Simulation summary

Formula  Space group  Method  Density of states at the Fermi energy [per eV per atom]
La$_{5}$SbSe$_{4}$  I4/mmm, No. 139  r²SCAN+rVV10  0.53
Bi$_{2}$O$_{5}$B  Cmc2$_{1}$, No. 36  r2SCAN  0.28
ZrSc$_{2}$YSb$_{2}$  I4mm, No. 107  r2SCAN  0.79
Fe$_{2}$As$_{3}$Se  Pm, No. 6  r2SCAN  0.20
Ba$_{2}$GeSi  Amm2, No. 38  r2SCAN  0.35
Ta$_{2}$AgTe$_{4}$  Pm, No. 6  r²SCAN+rVV10  0.39
GaCr$_{2}$Mo  Ama2, No. 40  r2SCAN  0.47
Ti$_{20}$Si$_{12}$C  P2/m, No. 10  r2SCAN  0.54
Pt$_{3}$Rh$_{4}$Mo$_{2}$  C2/m, No. 12  r2SCAN  1.01
RuZr$_{5}$Sb$_{2}$  I4/mcm, No. 140  r2SCAN  0.96
GaInAg$_{6}$  R-3, No. 148  r2SCAN  0.25
NiTi$_{6}$Te$_{2}$  P-62m, No. 189  r2SCAN  0.69
CoFe$_{14}$Si  Cmmm, No. 65  r2SCAN  0.52
Nb$_{3}$Si  I-4, No. 82  r2SCAN  0.69
Ni$_{4}$La$_{3}$Si$_{2}$  C2/m, No. 12  r2SCAN  0.79
Ir$_{3}$TiHf$_{2}$  Immm, No. 71  r2SCAN  0.36
IrCoMn$_{2}$Ti$_{2}$Ge$_{2}$  P-4m2, No. 115  r2SCAN  0.022
Sn$_{3}$Ti$_{12}$Zr  Pmmm, No. 47  r2SCAN  0.97
Pd$_{2}$La$_{2}$GeSb  P-6m2, No. 187  r2SCAN  0.48
Pd$_{5}$Sc$_{2}$Si$_{3}$  Cmc2$_{1}$, No. 36  r2SCAN  0.46
Al$_{2}$Zn$_{2}$AgCa  P-3m1, No. 164  r2SCAN  0.32
Ga$_{4}$ZnSr$_{2}$Ge$_{3}$  P-4m2, No. 115  r2SCAN  0.23
Nb2RhPd  P4/mmm  r2SCAN  0.85
Sc5MgPt6  Immm  r2SCAN  0.47
Ga$_{5}$PtPdCa  Imm2, No. 44  r2SCAN  0.25
ZnPtIrCa$_{2}$  Imm2, No. 44  r2SCAN  0.29
La9In3C2  P-3m1  r2SCAN  0.53
Al$_{3}$Ag$_{4}$Ca$_{2}$  Cmce, No. 64  r2SCAN  0.36
Ga$_{7}$MgBa$_{2}$  P-4m2, No. 115  r2SCAN  0.27
Au$_{2}$Cu$_{2}$Ti  C2/m, No. 12  r2SCAN  0.46
Rh$_{6}$ZrGe$_{4}$  P-6m2, No. 187  r2SCAN  0.37
Ir$_{2}$FeSr$_{6}$O$_{12}$  C2/m, No. 12  r²SCAN+U  0.072